Task: estimate the optB86b-vdW result for monoclinic cupric oxide (No. 15) (remark: the same as without the splitting, since it is a metal in optB86b-vdW).
Answer: NAC-corrected ω_max at Γ 527 cm-1

Task: estimate the PBEsol+U, on the crystal relaxed again in that, with a U of 3.5 eV on Fe result for orthorhombic gadolinium orthoferrite.
Answer: NAC-corrected ω_max at Γ 621 cm-1